formula  symmetry  system  theory  surface energy γ [J/m2]
trigonal chromium heminitride  #162  (11-22)-oriented surface  r2SCAN meta-GGA  1.88
ThCr2Si2-type BaRu2As2  I4/mmm  (001) surface  r2SCAN meta-GGA  0.68
orthorhombic C2NiSr  #38  (100)-oriented surface, treated as non-magnetic  r2SCAN meta-GGA  1.24
hexagonal Ca5Sb3  #193  (0001)-oriented surface  DFT (PBE)  0.46